Computed values

AM05 run on Au5Cu3 [P4/mmm], (110) surface, 4.0 Å film finished: E_vac − E_F = 5.1 eV
DFT-PBEsol run on ordered Ta0.5Nb0.5N (100) surface [Imm2, No. 44], 5.8 Å thick layer finished: E_vac − E_F = 4.9 eV
r2SCAN+rVV10 run on NbWMo2 (100) surface [Immm, No. 71], 9.5 Å thick layer finished: E_vac − E_F = 4.1 eV
r2SCAN+D3(BJ) run on VSnS2Se2 [P2/m, No. 10], 2D form, 2-layer slab finished: E_vac − E_F = 6.1 eV
DFT-r2SCAN run on CaIrP (001) surface [P2_13, No. 198], 6.1 Å thick layer finished: E_vac − E_F = 3.7 eV
DFT-PBEsol run on YbAuIn [P-62m], (10-10) surface, 20.2 Å film finished: E_vac − E_F = 3.4 eV
SG4 run on Ta2Co (100) surface [I4/mcm, No. 140], 12.1 Å thick layer finished: E_vac − E_F = 3.6 eV
DFT-PBEsol run on Nb8Fe (010) surface [Fmmm, No. 69], 9.7 Å thick layer finished: E_vac − E_F = 4.0 eV
DFT-PBEsol run on Mg3RhCu2, (110)-oriented slab, around 9 angstroms thick, outermost magnesium swapped out for zinc finished: E_vac − E_F = 4.6 eV
DFT-HSE06 run on Pt2PdSn6 (10-10) surface [P-3m1, No. 164], 3.9 Å thick layer finished: E_vac − E_F = 4.5 eV
DFT-r2SCAN run on Pd2Se3 (0001) surface [R-3c, No. 167], 10.9 Å thick layer finished: E_vac − E_F = 5.3 eV
DFT-PBEsol run on ScRuSi [P-62m], (10-10) surface, 5.9 Å film finished: E_vac − E_F = 4.0 eV
DFT-PBEsol run on LuScO2 (11-20) surface [R-3m, No. 166], 6.9 Å thick layer finished: E_vac − E_F = 2.6 eV
DFT-HSE06 run on Ti3MoC4 (010) surface [C2/m, No. 12], 4.6 Å thick layer finished: E_vac − E_F = 4.1 eV
DFT-r2SCAN run on Ag8Zn2Ga (110) surface [C2/m, No. 12], 7.8 Å thick layer finished: E_vac − E_F = 4.2 eV
DFT-PBEsol run on In5AsSb4 [R-3m], (11-20) surface, 8.4 Å film finished: E_vac − E_F = 4.6 eV
DFT-PBEsol run on ScNiP (001) surface [Pnma, No. 62], 14.0 Å thick layer finished: E_vac − E_F = 3.0 eV
DFT-PBEsol run on Ba6CaMg, (100)-oriented slab, film thickness ca. 10 Å, Miller indices {110} referred to the underlying tetragonal lattice finished: E_vac − E_F = 2.5 eV
TM run on TlSbO4 (100) surface [Cmmm, No. 65], 13.7 Å thick layer finished: E_vac − E_F = 7.1 eV
DFT-r2SCAN run on Hf2Co6B, (111)-oriented slab, film thickness ~9 Å, plane indexed on the ordered lattice, Ni replacing the outermost Co atoms (remark: doubtful) finished: E_vac − E_F = 4.8 eV
DFT-r2SCAN run on BaAgSn (100) surface [P4/nmm, No. 129], 7.3 Å thick layer finished: E_vac − E_F = 2.8 eV
DFT-HSE06 run on V2RhPd2 [I4/mmm], (110) surface, 3.8 Å film finished: E_vac − E_F = 4.7 eV
DFT-HSE06 run on YScAs [P4/nmm], (101) surface, 14.4 Å film finished: E_vac − E_F = 2.8 eV
DFT-PBEsol run on FePt3Ni3 (11-20) surface [R3m, No. 160], 4.0 Å thick layer finished: E_vac − E_F = 5.0 eV
DFT (LDA) run on CuAl3 (11-20) surface [R-3m, No. 166], 7.0 Å thick layer finished: E_vac − E_F = 4.1 eV
DFT-HSE06 run on MoNiCu (11-20) surface [P-6m2, No. 187], 6.1 Å thick layer finished: E_vac − E_F = 4.8 eV
DFT (LDA) run on Ni2PTe2 [P6_3/mmc, No. 194], 2D form, 2-layer slab (remark: doubtful) finished: E_vac − E_F = 4.5 eV
DFT-PBEsol run on MgScPd4Sn2 (11-20) surface [R-3m, No. 166], 4.6 Å thick layer finished: E_vac − E_F = 4.0 eV
DFT-PBEsol run on NiZnAs (001) surface [P4/nmm, No. 129], 16.6 Å thick layer finished: E_vac − E_F = 4.6 eV
HISS run on BaRh2In (10-10) surface [R-3m, No. 166], 8.0 Å thick layer finished: E_vac − E_F = 3.3 eV
DFT-HSE06 run on Mn2Rh3Ge [Cmmm], (010) surface, 12.8 Å film finished: E_vac − E_F = 4.5 eV
DFT-r2SCAN run on Ti3Cu2Ga [P4/mmm], (110) surface, 3.9 Å film finished: E_vac − E_F = 3.9 eV